First-principles data

Within B3LYP-D4/C-PCM with 12 explicit outer waters, the uncharged aqueous species [Fe(C₆H₆NO₆)(H₂O)₂] (octahedral, sextet, ligand bound by 1 amine N and 3 carboxyl O; ligand, in any protonation state: nitrilotriacetate) is found to have a d_av(Fe–O_carboxyl) of 1.993 Å, an average Fe–N(amine) bond length of 2.268 Å, a mean bond length ⟨Fe–O_w⟩ of 2.026 Å, a number of H-bonds donated by the solute to the outer waters of 4 and a total number of HBs accepted from the outer solvating waters of 5.
Within r²SCAN, a Mn-on-Al substitution (Mn_Al) in ordered Ga₀.₁₂₅Al₀.₈₇₅N (Cm, #8) (ordered alloy, Wyckoff position 4b, coordinated by 4 N at an average distance of 1.89 Å) is found to have a nearest-neighbour Mn–N distance, charge state +2 of 1.81 Å, a Mn dopant offset from the lattice site at q = +2 of 0.01 Å, a nearest-neighbour Mn–N distance, charge state +1 of 1.88 Å, a Mn dopant offset from the lattice site at q = +1 of 0.04 Å, a nearest-neighbour Mn–N distance, charge state 0 of 1.92 Å and a Mn dopant offset from the lattice site at q = 0 of 0.02 Å.
Within BEEF-vdW on rev-vdW-DF2 geometries, an ordered monolayer of the thiol C7H8S (R-SH → RS* + H*, R = benzyl, H* on a surface anion) on bare monoclinic HfO2(001) (remark: not checked against measurements; the surface may rebuild to a lower form; a small difference, which magnifies errors; at one density or more, includes a rearrangement of the surface) is found to have an incremental reaction energy per added molecule (2.53 → 3.79 nm⁻², negative if exothermic) of -0.4 eV.
Within r²SCAN, AlAs:Te (F-43m, N_Te = 3.4×10²⁰ cm⁻³, 1.56% of As sites) (periodic dopants in the neutral charge state, lattice vectors of the r2SCAN-relaxed undoped host, spin-orbit effects omitted) (remark: not checked against measurements) is found to have a v_doped/v_undoped (band velocity at the Fermi surface, supercell folding corrected) of 1, a band-unfolding weight on the Fermi surface of 97 %, a projection of the band onto Te atoms at the Fermi surface of 1.8 % and a wavefunction weight of the undoped band on the replaced atom at k_F of 0.7 %.
Within HSE06, the complex formed by a Zn-on-Al substitution and interstitial H (Zn_Al–Hᵢ) in wurtzite AlN (charge -1, spin 1/2, about Cs symmetry, nucleus: Al with 4 N at 1.88 to 1.91 Å and 1 H at 1.96 Å, 1.96 Å from the atom with the most spin, mean of 2 alike) (remark: this charge is never the stable one) is found to have a ²⁷Al nuclear quadrupole coupling constant (NQCC) of -1.96 MHz, an EFG asymmetry parameter η of 0.28, a Voronoi spin population of the atom of 0.004 electrons, an atomic s spin population ρ_s (PAW sphere) of -0.002 electrons, a l = 1 component of the spin population in the atom's PAW sphere of -0.002 electrons and a d-projected spin magnetization within the atom's PAW sphere of 0.007 electrons.
Within HSE06, the complex formed by an Al-on-Y substitution and an O vacancy defect (Al_Y–Vac_O) in cubic Y₂O₃ (Ia3̄, #206) (charge +1, spin 1/2, on the Y site with 6 O at a mean 2.28 Å, about C1 symmetry, nucleus: Y with 5 O at 2.21 to 2.37 Å, with the most spin) is found to have a Voronoi spin population of the atom of 0.236 electrons, an atomic s spin population ρ_s (PAW sphere) of 0.017 electrons, a l = 1 component of the spin population in the atom's PAW sphere of 0.042 electrons, a d-projected spin magnetization within the atom's PAW sphere of 0.055 electrons and a f-electron spin density integrated over the atomic PAW sphere of 0.003 electrons.
The reaction O-Co(iPr-amd)* + H2 → O-CoH* + HiPr-amd (co-reactant's ligand exchange; following O-H* + Co(iPr-amd)2 → O-Co(iPr-amd)* + HiPr-amd; the grafted Co is bonded to one O and one OH of the surface; iPr-amd = N,N'-diisopropylacetamidinato) on α-cristobalite SiO2(101) with 4.9 single silanols per nm² (1.63 nm² cell) was studied in ωB97M-V//r2SCAN+rVV10 (remark: r2SCAN+rVV10 missed its lab check on barriers; the reference surface isn't in its lowest form; the reference surface relaxed to a lower form), where its activation energy with respect to the adsorbed reactant equals 0.70 eV, its E_TS − E(separated reactants) equals 0.62 eV, its activation energy of the reverse reaction starting from the adsorbed products equals 0.80 eV and its overall activation energy, largest rise from any state to a later one, with desorption included equals 1.81 eV.
Within PBEsol on r2SCAN geometries, H on O's site (1.8 Å into the monoclinic HfO2(010) from the electrode's outer plane; nearest its centre are H at 0.0 Å, Mo at 1.8 Å and Hf at 2.0 Å) in a stack of monoclinic HfO2(010) between Mo(110) electrodes (remark: atoms' shifts narrowly missed their lab check; one small model of the interface; atoms move off their sites) is found to have a defect-induced Mo 3d XPS binding energy shift in the initial-state approximation for the one atom of the lower-valued of 2 types located 3.1 Å from the center of the defect of -0.29 eV, an initial-state Mo 3d BE shift due to the defect for the atom with the higher of 2 distinct values 3.1 Å from its center of -0.12 eV, a defect-induced O 1s XPS binding energy shift in the initial-state approximation for the one atom of the lower-valued of 2 types located 3.2 Å from the center of the defect of -0.01 eV, an initial-state O 1s BE shift due to the defect for the atom with the higher of 2 distinct values 3.2 Å from its center of 0.12 eV, a defect-induced Mo 3d XPS binding energy shift in the initial-state approximation for the one atom of the lower-valued of 2 types located 3.4 Å from the center of the defect of -0.20 eV and an initial-state Mo 3d BE shift due to the defect for the atom with the higher of 2 distinct values 3.4 Å from its center of -0.02 eV.
The complex formed by a N-on-P substitution and a P vacancy defect (N_P–Vac_P) in zinc-blende InP (F4̄3m, #216) (net charge -1 e) was studied in r²SCAN (remark: such values missed their lab check, which had only other elements; one k-point can split like atoms by about 0.3 eV), where its In 3d binding energy shift relative to defect-free bulk in the initial-state approximation (single atom 1.0 Å from the defect centre) equals 0.03 eV, its In 3d binding energy shift relative to defect-free bulk in the initial-state approximation (single atom 2.7 Å from the defect centre) equals 0.13 eV, its In 3d binding energy shift relative to defect-free bulk in the initial-state approximation (single atom 3.0 Å from the defect centre) equals 0.00 eV, its In 3d binding energy shift relative to defect-free bulk in the initial-state approximation (single atom 3.1 Å from the defect centre) equals -0.11 eV, its In 3d binding energy shift relative to defect-free bulk in the initial-state approximation (single atom 3.2 Å from the defect centre) equals 0.05 eV and its initial-state P 2p core-level binding-energy shift relative to the perfect crystal (single atom 3.3 Å from the defect center, lower value of the 2 inequivalent sites at that distance) equals -0.15 eV.
Within RPBE//rev-vdW-DF2, Ni(CO)_ad on the NiAl(110) facet terminated by both Al and Ni and already bearing Al(CH₃) at a surface density of 4.3 nm⁻² (in-plane cell area 0.94 nm²) (remark: the same calculation in rev-vdW-DF2 missed its lab check on clean surfaces) is found to have a formation energy referenced to solid Ni and gas-phase CH₄, H₂O and H₂ of 0.71 eV and a ΔΔE_ads vs. clean surface (positive = weaker binding) of -1.40 eV.
a shorted capacitor of polar (Pca21) Hf0.5Zr0.5O2 (111) between Ru(0001) electrodes (6 cation planes thick, ordered alloy, hcp Ru strained to fit the film, abrupt single-domain model, polarization counted from cubic fluorite, with Sc in place of all the outermost cations and 1/2 O removed for each outermost cation at its top interface, polarized toward the top interface, at the interface that the polarization points away from) was studied in r2SCAN+rVV10 (remark: not checked against measurements), where its 2D density of O(film)···Ru(electrode) close contacts equals 11.0 per nm², its minimum d(O–Ru) across the interface (film O, electrode Ru) equals 1.98 Å, its mean contact distance between the film's oxygen and the electrode's ruthenium atoms equals 2.18 Å, its 2D density of Zr(film)···Ru(electrode) close contacts equals 17.7 per nm², its minimum d(Zr–Ru) across the interface (film Zr, electrode Ru) equals 2.96 Å and its mean contact distance between the film's zirconium and the electrode's ruthenium atoms equals 3.45 Å.
Within HSE06, the complex formed by an In-on-Ga substitution and a Mg-on-Ga substitution (In_Ga–Mg_Ga) in monoclinic Ga₂O₃ (charge 0, spin 1/2, on the Ga site with 6 O at a mean 2.00 Å and the Ga site with 6 O at a mean 2.00 Å, about C1 symmetry, nucleus: Ga with 4 O at 1.81 to 1.91 Å, 1.91 Å from the atom with the most spin) (remark: the isotropic part lacks core polarization) is found to have a gallium-69 hyperfine parameter along the principal axis of weakest coupling of -73.2 MHz, an intermediate-magnitude principal value of the ⁶⁹Ga hyperfine tensor of -78.3 MHz and a largest-magnitude principal value of the ⁶⁹Ga hyperfine tensor of -81.4 MHz.
Within r2SCAN molecular dynamics, the recoil ejection of Mg from the surface of bare MgO(100) (kick 25° from the outward normal at a random open azimuth to the Mg atom, which has 5 Mg-O bonds to the surface and lies 0.04 Å below the highest atom, 1.41 nm² cell at 0 K, one trajectory after a recoil of 16.2 eV) is found to have a maximum restoring force F_max on Mg of 4.80 eV/Å, a vertical rise Δz of Mg at maximum force of 1.71 Å, a zenith angle of the direction of travel as the ejected Mg clears the surface of 58 deg, a lateral kinetic energy of the Mg atom as it clears the surface of 1.38 eV, a kinetic energy E_k of the slab as the magnesium atom comes free of the surface of 1.41 eV and a largest substrate-atom displacement u_max at the instant the emitted Mg gets clear of 1.61 Å.
Within r2SCAN+rVV10, the reaction Sr* + 2 F* + SiI4(g) → Sr vacancy + SrFI(g) + SiFI3(g) at a top Sr atom (originally bonded to 7 F) on SrF2(111) (1.29 nm² cell) (remark: this method missed its lab check on which materials etch) is found to have an energy change of the overall reaction per etched atom of 5.75 eV.
the gas-phase dissociative electron attachment e⁻ + ScH(NMe2)2 → ScH(NMe2)⁻ + NMe2 was studied in r2SCAN-D4//ωB97X-D3(BJ) (remark: not checked against measurements), where its thermochemical threshold E_th(0 K) equals 3.02 eV.
The band of the Mo-Cl stretch of Cl bonded to Mo and Ti (mixed with the motion of the slab's own bonds; 2 modes per cell) at the reacting site after the step MoO2Cl2 → MoO2Cl* + Cl* on bare TiN(100) (1.2 nm² cell) was studied in r2SCAN+rVV10 (remark: such values missed their lab check in r2SCAN+rVV10; the product may have lower forms; less sure, as it couples to atoms that were held), where its min. harmonic freq. in the band equals 325 cm⁻¹ and its harmonic wavenumber of the highest mode in the band equals 356 cm⁻¹.